r²SCAN predicts that an H atom (neighbours Zn at 1.69 Å (which has 3 O), Ga at 1.70 Å (3 O); nearest O at 2.59 and 2.82 Å) at an O vacancy holding one H (charge 0; as H on metal; the missing O was bonded to 2 Ga and 2 Zn; nearest metals Zn at 1.8 Å, Ga at 2.1 Å, Zn at 2.6 Å, Ga at 2.8 Å and Zn at 3.1 Å) in amorphous gallium-zinc oxide (1:1 Ga:Zn) (remark: a learned potential made the glass; it may ionize in a larger cell; this form is never the stable one in HSE06) has a s-orbital spin population in the atom's PAW sphere of 0.003 electrons. r²SCAN predicts that a Ga atom (neighbours O at 1.84, 1.86 and 1.90 Å; nearest metal Zn at 3.14 Å; 1.94 Å from the defect) with the most spin in its sphere at an O vacancy holding one H (charge 0; as H on metal; the missing O was bonded to 1 In, 1 Ga and 2 Zn; nearest metals Zn at 1.8 Å, Ga at 1.9 Å, Zn at 2.1 Å, In at 2.6 Å and Zn at 3.3 Å) in amorphous In-Ga-Zn-O (In:Ga:Zn = 4:2:3) (remark: a learned potential made the glass; it may ionize in a larger cell; this form is never the stable one in HSE06) has a s-orbital spin population in the atom's PAW sphere of 0.115 electrons, a p contribution to the atom's net spin in its projector augmented-wave (PAW) sphere of 0.084 electrons and an on-site d spin population (PAW sphere) of 0.007 electrons. LAK on r²SCAN geometries predicts that a Zn atom (neighbours O at 1.94 and 1.97 Å; H at 1.64 Å; nearest metal Zn at 2.45 Å; 1.45 Å from the defect) at an O vacancy holding one H (charge 0; as H on metal; the missing O was bonded to 1 In and 2 Zn; nearest metals Zn at 1.5 Å, Zn at 2.2 Å, In at 2.3 Å, Ga at 3.0 Å and Zn at 3.4 Å) in a-InGaZnO₄ (low density, 5.53 g/cc) (remark: a learned potential made the glass; it may ionize in a larger cell; this form is never the stable one in HSE06) has a s-orbital spin population in the atom's PAW sphere of 0.035 electrons, a p contribution to the atom's net spin in its projector augmented-wave (PAW) sphere of 0.060 electrons and an on-site d spin population (PAW sphere) of 0.016 electrons. r²SCAN predicts that an O atom (neighbours Ga at 1.83 Å (which has 3 O), Zn at 1.90 Å (3 O), Zn at 1.92 Å (4 O); 2.26 Å from the defect) at an O vacancy holding one H (charge 0; as H on metal; the missing O was bonded to 2 Ga and 1 Zn; nearest metals Ga at 1.7 Å, Ga at 1.9 Å, Zn at 2.0 Å, Zn at 3.1 Å and Ga at 3.3 Å) in amorphous gallium-zinc oxide (2:1 Ga:Zn) (remark: a learned potential made the glass; it may ionize in a larger cell; this form is never the stable one in HSE06) has a s-orbital spin population in the atom's PAW sphere of 0.003 electrons and a p contribution to the atom's net spin in its projector augmented-wave (PAW) sphere of 0.040 electrons.